First-principles data

GGA-PBE predicts that LiLuS2 (space group R-3m) has a calculated density of 5.22 g/cm3, an energy relative to competing phases of -61 meV atom⁻¹ and a cohesive energy (E_coh) of 4.81 eV atom⁻¹. r²SCAN gives NaBe2B (space group Fm-3m) a calculated bandgap of 0.0 eV. GGA-PBE predicts that Ag2CdI4 (space group I-4) has a volume per atom of 40 Å³ per atom. HSE06 gives SrLa4ON4 (space group Immm) a net magnetization of 0.0 Bohr magnetons per atom. DD-r2SCANH with spin-orbit coupling gives Cs2SrBr2Cl2 (space group I212121) a lowest direct band-to-band transition energy minus band gap in DD-r2SCANH of 0.06 eV. r²SCAN predicts that Li₄SiO₃(O₂) (space group P2₁/m) has a net magnetization of 0.0 Bohr magnetons per atom. r2SCAN+D4 predicts that S2O3Cl3 (space group P-1) has a heat of formation of -0.7 eV atom⁻¹. r²SCAN gives Li2Si (space group R-3m) a heat of formation of -0.2 eV atom⁻¹.